Simulation summary

Compound, Space group, Theory, Total magnetic moment per atom [μB per atom]
Nb2V4O9, "P1, No. 1", r2SCAN meta-GGA, 0.0